Computed values

formula, symmetry, method, result
Mg2Ni2Al3, C2/m, r2SCAN, unsigned quadrupole coupling constant (QCC) of Ni 13.2 MHz; highest zero-field quadrupole resonance frequency of the Ni nuclei 6.66 MHz
vacancy-ordered double perovskite Cs2TeBr6, Fm-3m, r2SCAN+rVV10, electron band mass 0.43 mₑ
Ti4NiAu, "P4/mmm, No. 123", r2SCAN, net spin moment 0.00 Bohr magnetons per atom
BaMg3Al2, "C2/m, No. 12", r2SCAN, Bader volume averaged over Ba sites 31.5 Å^3; Bader volume averaged over Mg sites 10.7 Å^3; Bader volume averaged over Al sites 49.5 Å^3
ZrMn3B2, "P6/mmm, No. 191", r2SCAN, real part of the dielectric function at 633 nm 3.3; Im(ε) at 633 nm 21
Pa2O4Se, "R-3m, No. 166", r2SCAN, volume per atom 14.3 Å3/atom
ZnBeGe2N4, "I-4, No. 82", r2SCAN, B_0 197 GPa
Ca2TeI2, P-3m1, r2SCAN with spin–orbit coupling, VB split-off energy 0.82 eV; spin-splitting energy ΔE (VB) 0.00 meV; valence-band linear Rashba/Dresselhaus spin-splitting coefficient 0.00 eV Å; CB spin splitting 0.00 meV; spin-splitting coefficient α for conduction electrons 0.00 eV Å
La2NiRh2Si3, Amm2, r2SCAN, C44 68.5 GPa; C55 54.9 GPa; C66 89.6 GPa
Sr2Cu3Al6, "P-62m, No. 189", r2SCAN, calculated band gap E_g 0.00 eV
NaSmGeO4, Pnma, r2SCAN, unsigned quadrupole coupling constant (QCC) of Ge 29.4 MHz; highest zero-field quadrupole resonance frequency of the Ge nuclei 4.51 MHz
LaIrAuSn2, "P4/nmm, No. 129", r2SCAN, reflectivity for light of wavelength 450 nm 42 %; reflectivity for light of wavelength 550 nm 47 %; reflectivity for light of wavelength 633 nm 49 %; reflectivity for light of wavelength 650 nm 50 %
MgIn3Ga4, "C2/m, No. 12", r2SCAN, DOS(E_F) 0.40 per eV per atom
AgZnF5, "P-1, No. 2", r2SCAN, C24 -8.9 GPa; C25 -14.9 GPa; C26 18.5 GPa; C34 -5.1 GPa; C35 -1.0 GPa; C36 3.1 GPa
La6CP2, "P21/c, No. 14", r2SCAN+rVV10, number of electrons in occupied 5d states per La atom 2.1; number of electrons in occupied 4f states per La atom 0.2; occupied La 4f band centre relative to E_F -1.57 eV; number of electrons in occupied 2p states per C atom 3.0; occupied C 2p band centre relative to E_F -2.02 eV; number of electrons in occupied 3p states per P atom 3.8
Rb2Ce2NpS6, "C2/m, No. 12", r2SCAN+rVV10, magnetic moment on the cerium atom 0.95 μB; magnetic moment on the neptunium atom 3.00 μB
Y3Co2Ga3, "Cmcm, No. 63", r2SCAN, net spin moment 0.00 Bohr magnetons per atom
GaSbTe2, "R-3m, No. 166", r2SCAN+rVV10, plasmonic quality factor −ε_1/ε_2 at 633 nm 1.1; total solar absorptance of an opaque surface 23 %; visible light transmittance of a 10 nm film 13 %; spectral width of the hyperbolic regime 0.00 eV; absorptive part ε_2 of the interband dielectric function averaged from 800 to 2500 nm 102
BaRhIrGa2, "P4/nmm, No. 129", r2SCAN, Bader volume averaged over Ba sites 23.3 Å^3; Bader volume averaged over Rh sites 20.8 Å^3; Bader volume averaged over Ir sites 26.6 Å^3; Bader volume averaged over Ga sites 14.9 Å^3
Y2ScRhGa3Si2, Amm2, r2SCAN, imaginary part of the dielectric constant due to interband transitions at 3 eV 19; imaginary part of the dielectric constant due to interband transitions at 5 eV 9.6
ordered RuGa0.5Al0.5, "P4/mmm, No. 123", r2SCAN, ΔH_f -0.53 eV atom⁻¹
FrBr2, "I4/mmm, No. 139", r2SCAN+rVV10 shifted to the HSE06 gap, "calculated onset–gap separation (E_onset − E_gap) 0.02 eV; threshold energy for direct absorption of 10 per micrometer 2.65 eV; α_dir(589 nm) 0.00 per μm; ideal solar cell efficiency η (thickness L = 0.5 μm, direct absorption) 9.8 %"
WRu2, "C2/m, No. 12", r2SCAN, minimum W–Ru interatomic distance 2.61 Å
Mg2CoRhSb2, "Ibam, No. 72", r2SCAN, minimum Co–Sb interatomic distance 2.59 Å; minimum Mg–Rh interatomic distance 2.72 Å